First-principles data

Task: estimate the r2SCAN+rVV10 result for B1 PbTe (+3.6% strain along [111], no Poisson relaxation).
Answer: energy relative to the unstrained cell 8.369 meV/atom and uniaxial stress, positive in tension 2.214 GPa